Crystal, Symmetry, Case, Theory, Remark, Result, expt.
BaRhAgAs2, I-4m2, -, PBE, doubtful, length of lattice vector c 11.70 Å, -
gamma-TiCu, P4/nmm, +1% biaxial strain parallel to (100), PBEsol, -, length of lattice vector c 5.901 Å; density ρ 6.618 g/cc; mean nearest-neighbour (NN) spacing 2.574 Å; minimum first-shell distance around Ti 2.616 Å; maximum first-shell bond length around titanium 3.158 Å; perpendicular strain ε_⊥ along the (100) normal -1.226 %, "unstrained TiCu (amorphous): density 6.25 g/cm³; unstrained TiCu (γ, B11, P4/nmm): a = 3.107, c = 5.919 Å"
matlockite-type BaFBr, P4/nmm, -, r2SCAN, doubtful, length of lattice vector c 7.457 Å, "a = 4.508, c = 7.441 Å (PbFCl type, single crystal, X-ray diffraction)"
MnIrGa2, P4/mmm, +1% [100] uniaxial strain, PBEsol, -, length of lattice vector c 6.431 Å; density ρ 11.96 g/cc; mean nearest-neighbour (NN) spacing 2.596 Å; minimum first-shell distance around Ir 2.608 Å; maximum first-shell bond length around iridium 3.216 Å; mean lateral strain ε_lat -0.344 %, -